formula  space group  theory  mean atomic volume [Å3/atom]
BaCa$_{2}$Sr$_{3}$F$_{6}$  C2/m  r²SCAN  24.3
ZrPd2Cd  Fm-3m  TM  17.4
Hf$_{2}$Ge  I4/mcm  mBEEF  18.6
InAl$_{2}$N$_{3}$  P3m1  LDA  11.8